1. NbTi$_{5}$C$_{6}$ (No. 164), +3% [0001] uniaxial strain, lateral dimensions fixed: AM05 density of electronic states g(E) within roughly 0.4 eV on either side of the Fermi level 0.237 states/eV per atom
2. Na2CaGeCl6 (R3): PBEsol ΔE$_{f}$ -1.7 eV atom⁻¹